Simulation summary

formula, system, functional, remark, result
"OH/H-terminated Si(100)-(2×1) (one of each per dimer, all OH on the same side of the dimer row)", "reaction O-H* + SiH(NMe2)3 → O-SiH(NMe2)2* + HNMe2 (first ligand exchange), 1.18 nm² cell", r2SCAN+rVV10, "its k-points omit Γ, so the gap may be too wide", "highest occupied level of the slab (before the step, relative to vacuum) -4.93 eV; lowest unoccupied level of the slab (before the step, relative to vacuum) -3.39 eV; highest occupied level of the slab (after the step, with any gaseous product gone, relative to vacuum) -4.45 eV"
"SiO2(0001) (α-quartz, 9.7 geminal SiOH/nm²)", "etch step (*O)2SiF2 + SF4(g) → (*O)SiF3 + *OSF3 (SF4 breaking the Si-O back bond), 1.44 nm² cell", r2SCAN+rVV10, -, "highest occupied level of the slab (before the step, relative to vacuum) -8.17 eV; lowest unoccupied level of the slab (before the step, relative to vacuum) -1.95 eV; change in the cell's outward dipole (with the products adsorbed, from the surface before the step) -0.04 e Å"
amorphous Si3N4 with 4.3 NH2 and 4.3 NH per nm², "etch step (*N)3Si(NH2) + HCl(g) → (*N)2SiCl(NH2) + *NH (HCl breaking the Si-N back bond), at the Si that starts bonded to N at 1.72, N at 1.75, N at 1.77 and N at 1.77 Å, whose 1.77 Å bond breaks, 1.16 nm² cell", r2SCAN+rVV10, "its edge-sharing tetrahedra may be unusually reactive; one patch of a glass that a learned potential made; one site of one small amorphous model; the surface is metastable, as it has a lower form", "highest occupied level of the slab (after the step, with any gaseous product gone, relative to vacuum) -4.80 eV; lowest unoccupied level of the slab (after the step, with any gaseous product gone, relative to vacuum) -0.90 eV; change in the cell's outward dipole (after the step, with any gaseous product gone, from the surface before the step) -0.21 e Å"
"HF-dosed m-HfO2(-111), initially clean, at an uptake of 6.9 HF nm⁻²", 1.31 nm² cell, r2SCAN+rVV10, "a rebuilt layer, which a real surface needn't reach", highest occupied level of the slab (relative to vacuum) -7.27 eV; lowest unoccupied level of the slab (relative to vacuum) -2.87 eV